First-principles data

Compound	Symmetry	Case	Functional	(0001) out-of-plane strain [%]
Na2SO	P31m, trigonal	+2% biaxial strain in the (0001) plane	DFT-PBE	-0.852
ordered Si0.5Ge0.25Sn0.25	P-6m2, hexagonal	+2.4% biaxial strain in the (0001) plane	DFT-PBEsol	-0.980
Pd6SiGe2	P3	+2.4% biaxial strain in the (0001) plane	DFT-PBE	-4.418
ZnLa2P2Te	P-6m2, hexagonal	-0.75% biaxial strain in the (0001) plane	DFT-PBE	0.623
Ge2SbGaTe5	P3m1	-2% biaxial strain in the (0001) plane	rev-vdW-DF2	2.152
hexagonal GaS	-	+2% biaxial strain in the (0001) plane	PBE+D3(BJ)	-1.120
FePtNi4	P3m1, trigonal	+0.5% biaxial strain in the (0001) plane	DFT-PBEsol	-0.389
VAl	P-6m2, hexagonal	+4.5% biaxial strain in the (0001) plane	DFT-PBEsol	-1.937
HgS	P63mc, hexagonal	+1.5% biaxial strain in the (0001) plane	DFT-PBEsol	-1.370
ordered Cd0.75Zn0.25S	P3m1, trigonal	+2.4% biaxial strain in the (0001) plane	DFT (LDA)	-2.026
ZnS	P3m1, trigonal	-1.2% biaxial strain in the (0001) plane	DFT (r2SCAN)	0.734
ordered W0.25Mo0.75Se0.5Te1.5	P3m1, trigonal	-1.2% biaxial strain in the (0001) plane	r²SCAN+rVV10	0.613
Cs6OBr4	R-3c	-0.8% biaxial strain in the (0001) plane	DFT-PBE	0.411
Be2Mn	P63/mmc	+1.6% biaxial strain in the (0001) plane	DFT-PBEsol	-0.670
W2NbCrN4	P3m1	-2% biaxial strain in the (0001) plane	DFT (r2SCAN)	1.031
HfTi6C2N5	R3m, rhombohedral	-2.4% biaxial strain in the (0001) plane	DFT-PBEsol	1.648
SnGeSi3	R3m	+2% biaxial strain in the (0001) plane	DFT-PBEsol	-0.839
ordered GaP0.6As0.4	R3m, rhombohedral	+1.2% biaxial strain in the (0001) plane	DFT-PBE	-0.481
ordered Ta0.2Nb0.8N	P-6m2, hexagonal	+1% biaxial strain in the (0001) plane	DFT-PBEsol	-0.357
dolomite CaMgC2O6	R-3, rhombohedral	-1.2% biaxial strain in the (0001) plane	DFT-PBEsol	1.369
CdZnSi2O6	R3	+3% biaxial strain in the (0001) plane	DFT (r2SCAN)	-1.785
ordered HfSi1.5Ge0.5C2	R3m, rhombohedral	+1.5% biaxial strain in the (0001) plane	rev-vdW-DF2	-0.717
hexagonal La2O3	P-3m1	-1% biaxial strain in the (0001) plane	DFT-PBEsol	1.289
LiScS2	P3m1, trigonal	-1% biaxial strain in the (0001) plane	PBE+D3(BJ)	0.939
ordered Sn0.2Si0.8C	R3m, rhombohedral	-0.5% biaxial strain in the (0001) plane	DFT-PBE	0.115
VAl5	R-3c	+1% biaxial strain in the (0001) plane	DFT-PBE	-0.467
In2SbBi	R3m, rhombohedral	+0.8% biaxial strain in the (0001) plane	DFT-PBEsol	-0.570
Hf2NbMoN4	P-6m2, hexagonal	-0.5% biaxial strain in the (0001) plane	DFT-PBEsol	0.330
TiMoS3Se	P3m1, trigonal	+1.5% biaxial strain in the (0001) plane	rev-vdW-DF2	-0.624
Ti2Nb3VN6	P3m1	+2% biaxial strain in the (0001) plane	DFT-PBEsol	-2.063
WMo2ReS8	P3m1	+2.25% biaxial strain in the (0001) plane	PBE+D3(BJ)	-0.899
Pt3Pd3GeSi2	P-62m, hexagonal	+1.2% biaxial strain in the (0001) plane	DFT (r2SCAN)	-1.823